First-principles data

Task: estimate the binary-encounter-Bethe (BEB) theory on G0W0 levels//ωB97X-D3(BJ) result for gaseous InCl2(OCH2CF3) (name: dichloro(2,2,2-trifluoroethoxo)indium) (remark: not checked against measurements).
Answer: E(σ_max) for electron-impact ionization 90 eV

Task: estimate the r2SCAN meta-GGA result for an O atom (bonded to 2 Ga and 1 Zn; 3.01 Å from the defect) at an O vacancy with one H 4.0 Å away (charge -1; as H on metal; the missing O was bonded to 2 In and 1 Ga; the metals nearest to the vacant site are Zn at 1.7 Å, In at 2.0 Å, In at 2.5 Å, Zn at 3.0 Å and Ga at 3.5 Å) in a-InGaZnO4 obtained at a quenching rate of 270 K ps⁻¹ (remark: not checked against measurements; a learned potential made the glass; it may ionize in a larger cell; metals trap two of the electrons, and in HSE06 such forms are almost never as stable as charge +1; without the cell's charged background, about 0.2 eV higher per unit of positive charge; with the core hole its sign may differ).
Answer: initial-state contribution to the O 1s binding energy shift from the average over O atoms in the defect-free film -0.11 eV and initial-state O 1s core-level shift (CLS) from the same atom's binding energy in the pristine structure -0.14 eV

Q: What does rev-vdW-DF2 give for the SiHCl3* → SiHCl2* + Cl* step on IrSi(011) with Si termination, axes b < a < c, and 5.1 F per nm² preadsorbed (1.57 nm² cell) (remark: not checked against measurements)?
A: The reaction energy at infinite separation of the adsorbed species is -0.63 eV.

Task: estimate the r2SCAN meta-GGA result for O-site vacancy in 1:2 Sn:Zn amorphous oxide (cation atomic ratio) (Fermi level at the conduction band minimum, against ½O2) (remark: a learned potential made the glass; not checked against measurements).
Answer: root-mean-square deviation of the formation energy from its site average, charge +2 0.79 eV

Q: What does CCSD(T)//ωB97X-D3(BJ) give for the gas-phase dissociative electron attachment e⁻ + Ti(GeH3)Cl3 → Ti(GeH3)Cl2 + Cl⁻ (remark: not checked against measurements; some of this molecule's thresholds have a large triples correction)?
A: The Eth (thermochemical, 0 K) is 0.87 eV.

Q: What does r2SCAN meta-GGA give for an N vacancy near the interface of a Si3N4 layer on the polar faces of Al0.25Ga0.75N (1.4 Å into the Al0.25Ga0.75N from interface 1, the metal face, (0001), of Al0.25Ga0.75N against Si3N4, at a site bonded to 4 Ga) (remark: one site in one model; shallow levels aren't counted)?
A: The energetically favoured charge state with EF at the top of the Al0.25Ga0.75N valence band is 3 e and the stable charge state at the CBM of Al0.25Ga0.75N is 0.00 e.

Task: estimate the ωB97M(2) with measured sublimation enthalpies result for the reaction Ir(hfac)(CO)2(g) + 5/2 N2H4(g) → Ir(s) + 2 CO2(g) + 5 HCN(g) + 6 HF(g) (hfac: hexafluoroacetylacetonate) (remark: the same calculation in ωB97M-V missed its lab check).
Answer: enthalpy of reaction at 298 K -0.38 eV

Q: What does r2SCAN on HSE06 geometries give for the (Al_{Si}–Zr_{Si}) defect complex in α-quartz silica in P3221, No. 154 (charge 0, spin 1/2, about C1 symmetry, nucleus: Si with 4 O at 1.60 to 1.62 Å, 3.46 Å from the atom with the most spin) (remark: HSE06, which gave the structure, may spread the hole too far)?
A: The atomic spin population (Voronoi partitioning) is -0.002 electrons.

Q: What does rev-vdW-DF2 give for an ordered monolayer of the sulfonic acid C8H18O3S (R-SO3H → RSO3* + ½ H2, R = octyl) on uncoated NiAl(110) substrate (4.33 molecules per nm², 1 per cell) (remark: this kind of calculation missed its lab check; such changes were mostly too negative)?
A: The Φ_coated − Φ_uncoated is -1.43 eV.

Task: estimate the rev-vdW-DF2//r2SCAN+rVV10 result for the reaction MoO2Cl2 → MoO2Cl* + Cl* (dissociative adsorption) on bare cubic TaN(100), distorted (1.54 nm² cell) (remark: not checked against measurements; its electronic state is in doubt; other bonds change too; the ideal slab's distortion is peculiar to this cell).
Answer: adsorption energy prior to reaction, negative for binding -5.82 eV and energy change on going from the separated reactants to the product -4.90 eV

Task: estimate the ωB97M-V//r2SCAN+rVV10 result for the reaction YBr* + F* + SiBr4(g) → YBr2* + SiFBr3(g) at a top Y atom (originally bonded to 8 F) on YF3(010) slab (1.66 nm² cell) (remark: not checked against measurements).
Answer: reaction energy of the ligand's uptake -0.52 eV

Task: estimate the r2SCAN+rVV10 on rescaled r2SCAN geometries result for N_{i} in tungsten disilicide in I4/mmm, No. 139 (most stable site, N next to 2 Si and 2 W, N taken from N2 gas) (remark: not checked against measurements).
Answer: solution energy without ZPE correction 3.12 eV and solution energy including r2SCAN zero-point energy 3.16 eV

Q: What does PBE0-D3(BJ)/SMD//B3LYP-D4 give for the oxidative attack of aqueous HO2⁻ on the Si–Sn bond of the SiH3–SnH3 cluster model of SiGeSn (3 further explicit waters, etchant at 1 mol/L, multistep oxidation) (remark: this method missed its lab check; the change with temperature is unreliable)?
A: The log10(k_Eyring/s⁻¹) per bond at 80 °C with 1 mol/L etchant is 6.7.

Task: estimate the PBEsol on HSE06 geometries result for Os on Si's site in β-Si3N4 in P63/m (charge -1, spin 1/2, about Cs symmetry, nucleus: Si with 4 N at 1.67 to 1.73 Å, 3.15 Å from the atom with the most spin) (remark: the isotropic part lacks core polarization).
Answer: ²⁹Si isotropic hyperfine coupling constant -14.1 MHz and axial component b of the ²⁹Si hyperfine tensor (A∥ = a + 2b) -1.47 MHz

Task: estimate the r2SCAN on HSE06 geometries result for C on Si's site next to S on C's site in 4H-SiC in P63mc (4H polytype, charge +1, spin 1/2, on the hexagonal site of C and the quasi-cubic site of Si, about Cs symmetry, nucleus: C with 1 C at 1.56 Å and 3 Si at 1.89 to 1.96 Å, 1.56 Å from the atom with the most spin, mean of 2 alike).
Answer: atomic spin population (Voronoi partitioning) 0.008 electrons

Task: estimate the harmonic transition-state theory on r2SCAN+rVV10//rev-vdW-DF2 result for the reaction Ru(C2H5)Cp(CO)2* + O* → Ru(cyclo[CCHCHCHCH])(C2H5)(CO)2* + OH* on Ru(0001) precovered with 5.0 O per nm² (1.59 nm² cell) (remark: the same calculation in rev-vdW-DF2 missed its lab check on clean surfaces' barriers; may be too fast, as any rise to the separated fragments isn't counted).
Answer: 200 °C forward rate constant per site at unit coverages, log10(k/s⁻¹) 3.0, 300 °C forward rate constant per site at unit coverages, log10(k/s⁻¹) 4.6 and 400 °C forward rate constant per site at unit coverages, log10(k/s⁻¹) 5.8

Q: What does HSE06 hybrid DFT give for wurtzite GaN with Sr on 4.17% of the cation sites and Ge on 4.17% of the cation sites (stress-free, one quasi-random Ga44Sr2Ge2N48 cell) (remark: not checked against measurements)?
A: The √(C33^D/ρ) is 7.86 km/s.

Q: What does HSE06 ΔSCF on r2SCAN geometries give for an O atom (neighbours Ga at 1.81 Å (which has 4 O), Ga at 1.85 Å (4 O), In at 2.18 Å (5 O); 3.27 Å from the defect) at an O vacancy holding one H (charge +1; as H on metal; the missing O was bonded to 1 In and 2 Ga; nearest metals Ga at 1.6 Å, In at 2.3 Å, Ga at 2.7 Å, Ga at 2.9 Å and Ga at 3.2 Å) in amorphous In-Ga mixed oxide with a molar In-to-Ga ratio of 1:5 (remark: not checked against measurements; a learned potential made the glass; includes a lasting rearrangement of the glass; without the cell's charged background, about 0.2 eV higher per unit of positive charge)?
A: The ΔBE(O 1s) relative to the O mean in the defect-free film is -0.28 eV.

Q: What does r2SCAN+rVV10 give for acetylacetone (enol) adsorbed on AlN(10-10), with one OH on each top Al and one H on each top N (coverage 1.08 per nm², intact) (remark: the surface is metastable, as it has a lower form)?
A: The q_ads (Bader, net) is 0.01 e and the VL shift upon adsorption is -0.74 eV.

Task: estimate the PW6B95-D3(BJ)//ωB97X-D3(BJ) result for the product complex of the gas-phase silylation Rh(acac)(cod) + SiHCl3 → Rh(SiCl3)(cod) + Hacac (singlet; Hacac: acetylacetone (enol), acac: acetylacetonate, cod: 1,5-cyclooctadiene) (remark: not checked against measurements).
Answer: H − H(separated reactants) at 298 K -17.8 kJ/mol

Task: estimate the r2SCAN+rVV10 result for Be-doped polar orthorhombic HfO2 (Pca2₁) with Be on 3.12% of cation sites and charge-compensating vacancies on 1.56% of O sites ((111) film at +2% biaxial strain, one quasi-random Hf31BeO63 cell).
Answer: mean anion polar displacement (fluorite reference) 0.231 angstrom

Task: estimate the TASK result for S-decorated O vacancy near the interface of amorphous HfO2 on amorphous InGaZnO4 (5.7 Å into the amorphous HfO2 from interface 1) (remark: one site in one model; a metastable level in HSE06; the defect moves or rebonds away from this site; includes a wider rearrangement of the stack; the same calculation in HSE06 missed its lab check).
Answer: E(+1/0) − EV, with EV of amorphous InGaZnO4 1.24 eV

Task: estimate the PBEsol ΔSCF on HSE06 geometries result for an O atom (bonded to 2 Si at 1.60 to 1.67 Å with an angle of 140°; 3.3 Å from the defect's centre; 0.4 Å into the amorphous SiO2 from the interface) at a Si dangling bond (backed by three Si, a centre of the Pb family) (charge -1; 0.6 Å into the Si0.75Ge0.25 from the interface) in a stack of SiO2 on Si0.75Ge0.25(110) strained to Si (remark: atoms' shifts narrowly missed their lab check; one small model of the interface).
Answer: XPS binding-energy shift of O 1s from the same atom's defect-free value -0.46 eV, O 1s chemical shift due to initial-state effects, relative to the same atom in the defect-free system -0.47 eV and final-state (screening) contribution to the O 1s binding energy shift relative to the same atom in the defect-free structure 0.01 eV

Q: What does LAK with a full core hole on r2SCAN geometries give for the mean spectrum of 8 random O atoms in amorphous mixed oxide of indium, gallium and zinc in the atomic proportions 2:1:3 (defect-free, quenched sample 3, 1 eV broadening, energy scale calibrated to ZnO's measured peak) (remark: not checked against measurements; a learned potential made the glass)?
A: The O K-edge XANES peak height (absolute cross section, peak 1 of 2) is 0.98 Mb and the cross section at the 2nd of 2 maxima in the O K-edge NEXAFS is 0.76 Mb.